Calculated properties

Within DFT (r2SCAN), Ti$_{2}$NbZn (space group P4/mmm, no. 123) is found to have a cell volume per atom of 16.8 Å3/atom.